DFT results

Ca10(O2)(PO4)6 [P-3, #147], V_P (q = 0) defect, P-rich limit by r2SCAN meta-GGA → formation energy before relaxation 16.80 eV, variation of the total magnetic moment 1 Bohr magnetons
Ti2Ru3As2 [R3m], As vacancy, site 3a at 0 0 0.25, in the growth that favours it most by r2SCAN with HSE06 band edges (remark: further charges may be stable) → midgap formation energy 2.81 eV
Mg3Fe2O7(110) [Cmc21, #36], outermost layer O, subsurface Mg and O, from the bulk band edges by r2SCAN+U → valence band maximum below the vacuum level 6.06 eV
CaGeSiO5(110) [C2/c, #15], outermost layer O, subsurface Ca, from the bulk band edges by HSE06 hybrid DFT → EA 3.10 eV
Mg2V2O7 [P-1, #2], H_i defect, optimal growth conditions for forming the defect by r2SCAN with HSE06 band edges (remark: further charges may be stable) → energy of formation for net charge +1 with the electron chemical potential at the VBM -2.42 eV, energy of formation for net charge 0 with the electron chemical potential at the VBM 0.46 eV
CsYbS2(10-14) [R-3m, #166], outermost layer S, subsurface CsYb by r2SCAN+rVV10 → S surface-atom displacement along the outward normal, referenced to the slab center -0.01 Å
Rb2Na3ReO6 [C2/m, #12], V_Rb defect, optimal growth conditions for forming the defect by r2SCAN with HSE06 band edges → energy of formation for net charge +3 with the electron chemical potential at the VBM -0.80 eV, energy of formation for net charge +2 with the electron chemical potential at the VBM -0.41 eV, energy of formation for net charge +1 with the electron chemical potential at the VBM 0.38 eV, energy of formation for net charge 0 with the electron chemical potential at the VBM 1.17 eV, energy of formation for net charge -1 with the electron chemical potential at the VBM 2.70 eV
TeOF2 [P21], (100) surface, ending in half a plane of F over Te, from the bulk band edges by r2SCAN meta-GGA → valence band maximum below the vacuum level 7.89 eV
Al3TiN4 [Pm-3m], (210) surface, ending in Al2N2 over AlTiN2 by r2SCAN meta-GGA → work function 3.36 eV
GaPoBr [P21/c, #14], Br_i defect by r2SCAN+rVV10 with HSE06 band edges → number of unpaired spins in charge state +1 0.00, number of unpaired spins in charge state 0 1, number of unpaired spins in charge state -1 0.00
Ba2HfSe2S2 [I4/mmm, #139], V_Hf defect, optimal growth conditions for forming the defect by r2SCAN+rVV10 with HSE06 band edges (remark: further charges may be stable) → energy of formation for net charge +2 with the electron chemical potential at the VBM 0.76 eV, energy of formation for net charge 0 with the electron chemical potential at the VBM 2.29 eV, energy of formation for net charge -1 with the electron chemical potential at the VBM 4.02 eV, energy of formation for net charge -2 with the electron chemical potential at the VBM 4.89 eV, energy of formation for net charge -3 with the electron chemical potential at the VBM 6.02 eV, energy of formation for net charge -4 with the electron chemical potential at the VBM 7.21 eV
La11Y5O24(011) [C2, #5], outermost layer 3 O, subsurface 3 O and O, from the bulk band edges by r2SCAN meta-GGA → valence band maximum below the vacuum level 5.31 eV